Calculated properties

orthorhombic PdNiSi2 (Pmn21) was studied in PBEsol, where its volume equals 13.3 Å³/atom.